[r2SCAN meta-GGA] Cs3RbHg2Sn2 (Pm): cell volume per atom = 45.5 Å³/atom
[r2SCAN meta-GGA] Nb3SnB2 (P63/mmc): N(E_F) with SOC = 0.31 per eV per atom
[r2SCAN meta-GGA] MgP4O11 (P21/c): modulus of rigidity (G) = 28.1 GPa, Young's modulus = 70.1 GPa, Poisson ratio (ν) = 0.25, volumetric mass density = 2.58 g/cm³, bulk modulus = 42.0 GPa, universal anisotropy index (5G_V/G_R + K_V/K_R − 6) = 1.4
[r2SCAN meta-GGA] Na4Sc3PaSe8 (R-3m): first-neighbor distance r(Sc–Se) = 2.76 Å, first-neighbor distance r(Pa–Se) = 2.86 Å, first-neighbor distance r(Na–Se) = 2.92 Å
[r2SCAN+rVV10] Ba3SrLa2Te6 (C2/m): plasma frequency = 2.98 eV, RMS Fermi velocity = 5.85 ×10⁵ m/s, figure of merit ρ_0λ = 33.2 ×10⁻¹⁶ Ω m², smallest intraband plasma frequency = 2.80 eV, max. plasma freq. = 3.06 eV, ρ × λ (best axis) = 31.3 ×10⁻¹⁶ Ω m²
[r2SCAN+rVV10] TlAgCd2Cl8 (P2/m): first-neighbor distance r(Cd–Cl) = 2.57 Å, first-neighbor distance r(Tl–Cl) = 2.57 Å, first-neighbor distance r(Ag–Cl) = 2.68 Å
[r2SCAN meta-GGA] Y2ScMg (Imm2): bare Drude plasma energy = 2.45 eV, lowest bare plasma energy over all polarisations = 2.28 eV, energy of the lowest-lying plasmon = 11.94 eV, plasmonic FOM (−Re ε/Im ε) at 633 nm = 0.23, solar absorptance α_s (opaque) = 43 %, luminous transmittance of a 10 nm thick film = 27 %
[r2SCAN meta-GGA] La3Cu11 (Immm): 5d orbital population per La atom (occupied states) = 2.6, lanthanum 5d band centre (filled states only, Fermi level at zero) = -2.60 eV, 4f orbital population per La atom (occupied states) = 0.2, lanthanum 4f band centre (filled states only, Fermi level at zero) = -2.15 eV, 3d orbital population per Cu atom (occupied states) = 9.7, copper 3d band centre (filled states only, Fermi level at zero) = -3.10 eV
[r2SCAN meta-GGA] La5Pd (Cmmm): energy width ΔE of the hyperbolic window = 0.00 eV, average interband contribution to Im(ε) in the 800–2500 nm range = 56
[r2SCAN meta-GGA] Y6AuZn5 (Cmmm): interband ε_2 at 0.5 eV = 49, interband ε_2 at 0.75 eV = 22, interband ε_2 at 1 eV = 16, interband ε_2 at 1.25 eV = 18, interband ε_2 at 1.5 eV = 19, interband ε_2 at 2 eV = 16
[r2SCAN meta-GGA] Zr6Sb2As (Amm2): energy width ΔE of the hyperbolic window = 0.00 eV, average interband contribution to Im(ε) in the 800–2500 nm range = 35
[r2SCAN+rVV10] Na3TaSeS3 (R3m): electron DOS mass m_de = 4.4 m₀, effective density of states in the conduction band at 300 K = 2.3e+20 per cm³, energy separation between the two lowest conduction bands = 0.00 eV, m_h = 10 m₀, hole DOS effective mass = 15 m₀, N_V (300 K) = 1.4e+21 per cm³